Q: What does r2SCAN+rVV10 give for Ba6P3ICl2 (C2/m)?
A: The 5p-projected electron count per Ba site in the occupied bands is 6.0, the DOS-weighted average of E − E_VBM over occupied Ba 5p states is -12.77 eV, the 3p-projected electron count per P site in the occupied bands is 5.0, the DOS-weighted average of E − E_VBM over occupied P 3p states is -0.34 eV, the 5p-projected electron count per I site in the occupied bands is 5.7 and the DOS-weighted average of E − E_VBM over occupied I 5p states is -3.74 eV.

Q: What does r2SCAN+U give for manganese titanate-II?
A: The 3d-projected electron count per Mn site in the occupied bands is 5.2, the DOS-weighted average of E − E_VBM over occupied Mn 3d states is -2.24 eV, the 3d-projected electron count per Ti site in the occupied bands is 1.9, the DOS-weighted average of E − E_VBM over occupied Ti 3d states is -4.27 eV, the 2p-projected electron count per O site in the occupied bands is 5.0 and the DOS-weighted average of E − E_VBM over occupied O 2p states is -3.62 eV.